Computed values

We ran GGA-PBEsol on ScNaTe$_2$ (#113) and found that its volume is 27.8 Å³/atom.